A surface Hf atom (bonded to 5 O and F, and to C of the adsorbate; 3.4 Å below the adsorbate-free surface's top heavy atom) beside intact adsorbed Ru(EtCp)2 on non-crystalline HfO2 carrying 6.7 fluorine atoms per nm² of surface (θ = 0.84 nm⁻²) was studied in r2SCAN+rVV10 (remark: one small patch, and a learned potential made the glass; the surface is metastable, as it has a lower form), where its shortest bond length Hf-O equals 1.95 Å, its longest bond length Hf-O equals 2.51 Å, its bond length Hf-F equals 2.09 Å and its bond length Hf-C (to the adsorbate) equals 2.87 Å. Within r2SCAN+rVV10, a Hf atom (in C2H3Cl2HfO2; bonded to 2 O and 2 Cl, and to 2 O of the surface) of the adsorbed product of the step O-HfCl3* + AcOH → O-HfCl2(OAc)* + HCl (earlier: HfCl4 binds at O-H and loses Cl as HCl) on hydroxylated α-cristobalite SiO2(101) (single silanols, 4.9 OH/nm²) (θ = 0.61 nm⁻²) (remark: the product may have lower forms) is found to have a shortest bond length Hf-O of 2.16 Å, a longest bond length Hf-O of 2.25 Å, a shortest bond length Hf-Cl of 2.33 Å, a longest bond length Hf-Cl of 2.38 Å, a shortest bond length Hf-O (to the surface) of 1.94 Å and a longest bond length Hf-O (to the surface) of 2.37 Å.